DFT results

1. alpha-bismuth selenide, vacant Se site, Wyckoff 6c, x = 0, y = 0, z = 0.21: r2SCAN+rVV10 with HSE06 band edges (remark: further charges may be stable) zero phonon line (hole capture at charge 0) 0.44 eV, relaxation energy (hole capture at charge 0) 0.33 eV, mean phonon energy (hole capture at charge 0) 10 meV, lower bound on the Huang Rhys factor (hole capture at charge 0) 33.3, classical barrier to nonradiative capture (hole capture at charge 0) 0.01 eV
2. Ga8As7P (F-43m), P on Ga's site, site 16e at 0.13 0.13 0.13: r2SCAN with HSE06 band edges (remark: further charges may be stable) zero phonon line (hole capture at charge 0) 0.86 eV, relaxation energy (hole capture at charge 0) 0.16 eV, mean phonon energy (hole capture at charge 0) 24 meV, lower bound on the Huang Rhys factor (hole capture at charge 0) 6.6, classical barrier to nonradiative capture (hole capture at charge 0) 0.74 eV, emission peak if radiative (hole capture at charge 0) 0.69 eV